Calculated properties

compound & symmetry & case & functional & remark & result \\
\hline
tetragonal SnSi4C5 & I-4m2, tetragonal & - & r²SCAN & - & lattice constant a 3.169 Å; lattice constant c 22.58 Å; density 4.263 g/cm³; mean distance to the nearest neighbour 1.923 Å \\
monoclinic Mo2SiGe & P2/m, monoclinic & - & HSE & - & formation energy 0.13 eV/atom \\
tetragonal Ga4P2AsSb & P-4m2, tetragonal & on the lattice of In4P2AsSb & MGGAC & - & computed band gap 0.35 eV \\
tetragonal BaMg3La2 & P4/mmm, tetragonal & -4.5% uniaxial strain along [110] & OFR2 & - & density of states within about 0.2 eV of the Fermi level 0.952 states/eV per atom; energy relative to the unstrained cell 10.27 meV/atom; uniaxial stress, positive in tension -2.068 GPa \\
CaMnCr4Se8 & F-43m & - & HSE & - & largest spin moment on one atom 4.559 μB \\
trigonal In2S3 & - & on the lattice of Y2S3 & r²SCAN & - & mean distance to the nearest neighbour 2.708 Å; mean distance from the In site to its 7 nearest neighbours 2.856 Å \\
tetragonal ZnCdS2 & P-4m2, tetragonal & - & TPSS & - & volume 22.9 Å³/atom \\
monoclinic HgBeZn2S2Se2 & P2, monoclinic & +4.5% shear strain between [001] and [010] & DD-RSH-CAM & - & computed smallest direct gap 2.464 eV \\
cubic Fe2Co & Fd-3m, cubic & on the lattice of Fe2Pd & HSE & - & density of states within about 0.2 eV of the Fermi level 0.341 states/eV per atom; spin polarisation near the Fermi level -41.14 %; largest spin moment on one atom 3.051 μB \\
trigonal CsGeSbCl6 & P312, trigonal & - & GGA-PBEsol & - & computed band gap 2.97 eV \\
tetragonal Fr2AsCl5 & I4mm, tetragonal & +0.75% biaxial strain in the (001) plane & r²SCAN & without LO-TO splitting & highest zone-center phonon 365 cm-1 \\
tetragonal TiCuSiP & P4/nmm, tetragonal & - & r2SCAN+rVV10 & - & formation energy -0.64 eV/atom \\
ZrHfIr6 & P4/mmm & - & PET-MAD-S 1.6 (machine-learned potential) & - & shear modulus (Hill average) 173.2 GPa; Young's modulus (Hill average) 420.5 GPa; elastic constant C11 501.6 GPa; elastic constant C12 75.82 GPa; elastic constant C13 158.9 GPa; elastic constant C33 415.0 GPa \\
tetragonal MnRe3Ga4Si4 & I4mm, tetragonal & - & PET-OMat-S (machine-learned potential) & - & bulk modulus 179 GPa \\
orthorhombic OsB2 & - & +1% biaxial strain in the (001) plane & rev-vdW-DF2 & - & density of states within about 0.2 eV of the Fermi level 0.210 states/eV per atom \\
rhombohedral Cs2Na2HgAs2 & R-3m, rhombohedral & - & r²SCAN & - & electron effective mass 0.30 m_e \\
triclinic SeTe2 & P1, triclinic & +1% biaxial strain in the (001) plane & TM & - & computed band gap 0.73 eV \\
SbP3 & R3 & - & HSE & - & computed band gap 1.38 eV \\
cubic LiTiRhPb & F-43m, cubic & - & rSCAN & - & volume 16.1 Å³/atom \\
rhombohedral InGa3P2As2 & R3m, rhombohedral & +1.12% shear strain between [0001] and [1-100] & GGA-PBEsol & - & lowest optical phonon at the zone centre (negative if imaginary) 40.20 cm⁻¹ \\
rhombohedral CdZn3GeO6 & R3m, rhombohedral & - & r²SCAN & - & formation energy -1.38 eV/atom \\
trigonal Ge3S2Se4 & P-3m1, trigonal & - & rVV10 & - & lowest optical phonon at the zone centre (negative if imaginary) 19.63 cm⁻¹ \\
SrPbV2O8 & P-3 & - & r²SCAN & doubtful: two programs disagree under PBEsol & electron effective mass 5.87 m_e \\
rhombohedral Cd5SSe3Te & R3m, rhombohedral & +2.4% uniaxial strain along [11-20], other dimensions held & Stillinger-Weber (force field) & - & energy relative to the unstrained cell 4.466 meV/atom; uniaxial stress, positive in tension 2.096 GPa \\